First-principles data

GGA-PBE predicts that Al1 In2 N2 Sb1 (P3m1) (remark: doubtful) has a N(E) within ~0.2 eV of E_F of 0.188 states/eV per atom.
WC predicts that HfMnGe (P-62m) (+1.5% uniaxial strain along [0001], other dimensions held) (remark: doubtful: the result may owe much to the strain of another method's geometry) has a N(E) within ~0.2 eV of E_F of 0.940 states/eV per atom, a spin polarization P close to the Fermi level of -31.39 % and a largest on-site spin moment of 1.997 μ_B.
LAK gives Cd2 Zr1 (Fd3̄m) a N(E) within ~0.2 eV of E_F of 1.159 states/eV per atom.
GGA-PBEsol gives B2 Co1 Pt1 (Pmn2₁) (cell parameters taken from FeCoB₂) a N(E) within ~0.2 eV of E_F of 0.530 states/eV per atom.
GGA-PBE gives Co5 Cu1 Pt2 (P3m1) (+1.5% (0001) biaxial strain, out-of-plane dimension fixed) a N(E) within ~0.2 eV of E_F of 0.915 states/eV per atom, a spin polarization P close to the Fermi level of -63.50 % and a largest on-site spin moment of 1.891 μ_B.
PBE+D3(BJ) predicts that Ga2 Se2 Te1 (R3̄m) has a N(E) within ~0.2 eV of E_F of 0.293 states/eV per atom.
GGA-PBEsol predicts that ZrNiSn (P-62m) has a N(E) within ~0.2 eV of E_F of 0.569 states/eV per atom.
PBE+D3(BJ) predicts that 1T-TiTe₂ has a N(E) within ~0.2 eV of E_F of 0.474 states/eV per atom, an average band velocity magnitude at E_F of 4.586 10⁵ m/s, a direction-averaged ω_p of 3.483 eV, an unscreened plasma energy in the basal plane of 3.945 eV, a Drude plasma energy ħω_p along the c axis of 2.296 eV and a direction-averaged resistivity scaling figure of merit (ρ_0λ) of 20.49 10⁻¹⁶ Ω m².
GGA-PBEsol gives O6 Ru1 Sn1 Sr2 (C2/m) (+1% uniaxial deformation along [100]) a N(E) within ~0.2 eV of E_F of 0.491 states/eV per atom, a spin polarization P close to the Fermi level of -99.27 %, a largest on-site spin moment of 1.372 μ_B, an elastic strain energy of 0.657 meV per atom and a uniaxial stress (tension positive) of 1.770 GPa.
GGA-PBE gives Ag1 Cu2 Sn1 (Pm) (+3.6% uniaxial deformation along [001]) a N(E) within ~0.2 eV of E_F of 0.249 states/eV per atom and a uniaxial stress (tension positive) of 1.591 GPa.
In the lab, N1 W1 (phase not stated) shows a Young's modulus of 390 GPa (single crystal). DFT-LDA gives N1 W1 (P6₃/mmc) a N(E) within ~0.2 eV of E_F of 0.385 states/eV per atom, an average band velocity magnitude at E_F of 8.329 10⁵ m/s, a Hill shear modulus of 268.5 GPa, a Young's modulus (Voigt–Reuss–Hill average) of 667.2 GPa and a relative energy E_rel vs. the WC-type polymorph of -113.9 meV per atom.
GGA-PBE predicts that an isolated sheet of Sn1 Te4 Zr1 (biaxially strained in plane by -1%) (remark: doubtful) has a N(E) within ~0.2 eV of E_F of 0.342 states/eV per atom.
vdW-DF-cx gives Au1 Cu1 Sn8 (C222) (+0.8% uniaxial deformation along [010]) (remark: doubtful) a N(E) within ~0.2 eV of E_F of 0.469 states/eV per atom.
GGA-PBE predicts that B2 Ru1 (Fddd) (remark: doubtful) has a N(E) within ~0.2 eV of E_F of 0.090 states/eV per atom.
GGA-PBEsol predicts that B2 RuTi (Pm-3m) has a N(E) within ~0.2 eV of E_F of 0.263 states/eV per atom, an average band velocity magnitude at E_F of 6.907 10⁵ m/s, a direction-averaged ω_p of 4.981 eV and a direction-averaged resistivity scaling figure of merit (ρ_0λ) of 14.47 10⁻¹⁶ Ω m².
GGA-PBE gives La2 Mo1 N2 O2 (P6̄m2) (external pressure of 10 GPa) a N(E) within ~0.2 eV of E_F of 0.255 states/eV per atom and a largest on-site spin moment of 0.507 μ_B.
SCAN gives Hf1 N3 Ti1 Zr1 (P3m1) ((0001) plane strained biaxially by -0.5%) a N(E) within ~0.2 eV of E_F of 0.328 states/eV per atom.
r²SCAN gives Cr3 Ni1 Pb4 (P3̄m1) a N(E) within ~0.2 eV of E_F of 0.617 states/eV per atom, a spin polarization P close to the Fermi level of -9.42 % and a largest on-site spin moment of 3.836 μ_B.
DFT-LDA gives Cd2ZnSe2Te (Immm) a N(E) within ~0.2 eV of E_F of 0.272 states/eV per atom.
GGA-PBEsol predicts that half-Heusler ErNiSb (F-43m) (-1.5% biaxial strain in the (001) plane) (remark: doubtful) has a N(E) within ~0.2 eV of E_F of 1.557 states/eV per atom and a spin polarization P close to the Fermi level of -82.85 %.
As measured, Fe3Si (Fm-3m) has an ordered moment of 2.3 μB (D03, for Fe, B site, approximate, neutron diffraction). GGA-PBEsol predicts that D03 Fe₃Si has a N(E) within ~0.2 eV of E_F of 0.830 states/eV per atom, an average band velocity magnitude at E_F of 2.204 10⁵ m/s, a spin polarization P close to the Fermi level of 4.00 % and a largest on-site spin moment of 2.450 μ_B.
DFT-LDA predicts that Bi1 Sb1 Zr6 (P6̄m2) has a N(E) within ~0.2 eV of E_F of 1.208 states/eV per atom.
r²SCAN gives N1 Ti1 a N(E) within ~0.2 eV of E_F of 0.409 states/eV per atom and an average band velocity magnitude at E_F of 7.301 10⁵ m/s.
rev-vdW-DF2 gives HfVS4 (P-3m1) (-3.6% biaxial strain in the (0001) plane) (remark: doubtful) a N(E) within ~0.2 eV of E_F of 0.326 states/eV per atom, a largest on-site spin moment of 0.825 μ_B and an elastic strain energy of 27.66 meV per atom.